DFT results

crystal  case  functional  remark  reaction threshold energy from thermochemistry at 0 K [eV]
WF3(OH)⁻ formation by electron attachment to gas-phase WF4(OH) with loss of a neutral fluorine atom  -  PBE0-D3(BJ)//ωB97X-D3(BJ)  not checked against measurements  3.40
gas-phase dissociative ionization e⁻ + Ta(NtBu)(NEt2) → Ta(NtBu) + NEt2⁺ (rearranged) + 2 e⁻  -  r²SCAN-D4//ωB97X-D3(BJ)  not checked against measurements  9.01
gas-phase dissociative ionization e⁻ + Ir(CO)(CNMe) → Ir(CNMe) + CO⁺ + 2 e⁻  CNMe: methyl isocyanide  CCSD(T)//ωB97X-D3(BJ)  not checked against measurements  16.21
the gas-phase ion-pair formation e⁻ + GeH2Me → GeH2⁺ (as loosely held pieces) + CH3⁻ + e⁻  -  ωB97M-V//ωB97X-D3(BJ)  not checked against measurements  10.78
the gas-phase dissociative ionization e⁻ + InH3(py) → InH2(py)⁺ + H + 2 e⁻  py: pyridine  B2GP-PLYP-D3(BJ)//ωB97X-D3(BJ)  not checked against measurements  8.19
SBr2⁻ formation by electron attachment to gas-phase SOBr2 with loss of a neutral oxygen atom  -  r²SCAN-D4//ωB97X-D3(BJ)  not checked against measurements  2.10
gas-phase dissociative ionization e⁻ + ReO3Me → ReO3 + CH3⁺ + 2 e⁻  -  B2GP-PLYP-D3(BJ)//ωB97X-D3(BJ)  not checked against measurements  13.32
dissociative electron attachment to gas-phase SiF2 yielding F⁻ and SiF  -  B2GP-PLYP-D3(BJ)//ωB97X-D3(BJ)  not checked against measurements  3.19
the gas-phase dissociative ionization e⁻ + COBr2 → COBr⁺ + Br + 2 e⁻  -  CCSD(T)//ωB97X-D3(BJ)  not checked against measurements  10.62
electron-impact ion-pair formation from gas-phase Ni(PH3) giving PH3⁺ + Ni⁻  -  B2GP-PLYP-D3(BJ)//ωB97X-D3(BJ)  not checked against measurements; the double hybrid and the other functionals disagree  10.72
polar dissociation of an isolated Os(OH)2 molecule to Os(OH)⁺ and OH⁻ by electron impact  -  r²SCAN-D4//ωB97X-D3(BJ)  not checked against measurements; a ground state's spin is unsure  11.12
the gas-phase dissociative ionization e⁻ + Ru(EtCp)Me(CO)2 → Ru(EtCp)(CO)2⁺ (rearranged) + CH3 + 2 e⁻  -  B2GP-PLYP-D3(BJ)//ωB97X-D3(BJ)  not checked against measurements  9.03
dissociative electron ionisation of isolated W(CF3)F5 (products: WF5, CF3⁺, 2 e⁻)  -  ωB97M-V//ωB97X-D3(BJ)  not checked against measurements  10.61
EI fragmentation of gaseous Au(PF3) to Au⁺ (Au(PF3) + e⁻ → Au⁺ + PF3 + 2e⁻)  -  CCSD(T)//ωB97X-D3(BJ)  not checked against measurements  9.91
F⁻ formation via the gas-phase ion-pair process OF + e → F⁻ + O⁺ + e  -  r²SCAN-D4//ωB97X-D3(BJ)  not checked against measurements  12.85
ionizing collision of an electron with a free SO(OH)2 molecule producing SO2(OH) + H⁺ + 2e  parent molecule: sulfurous acid  r²SCAN-D4//ωB97X-D3(BJ)  not checked against measurements  17.01
gas-phase ion-pair formation e⁻ + TeMe(SiH3) → Te(SiH3)⁻ + CH3⁺ + e⁻  -  ωB97M-V//ωB97X-D3(BJ)  not checked against measurements  9.58
S⁻ + PtS⁺ ion-pair channel of gas-phase PtS2 under electron impact  -  B2GP-PLYP-D3(BJ)//ωB97X-D3(BJ)  not checked against measurements  10.71
reaction Te(OH)2(g) + e⁻ → Te(OH)⁻(g) + OH(g)  -  B2GP-PLYP-D3(BJ)//ωB97X-D3(BJ)  not checked against measurements  1.07
reaction BF(NH3)(g) + e⁻ → B(NH3)⁺(g) + F(g) + 2e⁻  -  PBE0-D3(BJ)//ωB97X-D3(BJ)  not checked against measurements  13.10
the gas-phase dissociative electron attachment e⁻ + AuCl(CO) → AuCl⁻ + CO  -  ωB97M-V//ωB97X-D3(BJ)  not checked against measurements  0.13
gas-phase ion-pair formation e⁻ + SiF(NHMe) → SiF⁻ + NHMe⁺ (rearranged) + e⁻  -  CCSD(T)//ωB97X-D3(BJ)  not checked against measurements  9.55
gas-phase dissociative electron attachment e⁻ + Al(EtCp)Me2 → Al(EtCp)Me + CH3⁻  -  PBE0-D3(BJ)//ωB97X-D3(BJ)  not checked against measurements  3.24
gas-phase ion-pair formation e⁻ + BF3(py) → BF3⁻ + pyridine⁺ + e⁻  py: pyridine  ωB97M-V//ωB97X-D3(BJ)  not checked against measurements  10.70
gas-phase dissociative ionization e⁻ + InEt2 → InEt⁺ + C2H5 + 2 e⁻  -  ωB97M-V//ωB97X-D3(BJ)  not checked against measurements  7.88
gas-phase dissociative electron attachment e⁻ + W(O)Me → WO + CH3⁻  -  PBE0-D3(BJ)//ωB97X-D3(BJ)  not checked against measurements; a ground state's spin is unsure  2.99
gas-phase dissociative ionization e⁻ + BMeBr → BMe + Br⁺ + 2 e⁻  -  CCSD(T)//ωB97X-D3(BJ)  not checked against measurements  14.82
dissociative electron attachment to gas-phase HCHO yielding H⁻ and HCO  -  PBE0-D3(BJ)//ωB97X-D3(BJ)  not checked against measurements  3.03
dissociative electron attachment to gas-phase ScI2 yielding I⁻ and ScI  -  PBE0-D3(BJ)//ωB97X-D3(BJ)  not checked against measurements; a ground state's spin is unsure  0.65
the gas-phase ion-pair formation e⁻ + MnO2Cl → MnOCl⁺ (rearranged) + O⁻ + e⁻  -  r²SCAN-D4//ωB97X-D3(BJ)  not checked against measurements; a ground state's spin is unsure  13.36
gas-phase MgCl⁺ production via e⁻ + MgCl(SH) → MgCl⁺ + SH + 2e⁻  -  PBE0-D3(BJ)//ωB97X-D3(BJ)  not checked against measurements  11.24
ionizing collision of an electron with a free GeF(NH2) molecule producing Ge(NH2) + F⁺ + 2e  -  CCSD(T)//ωB97X-D3(BJ)  not checked against measurements  22.84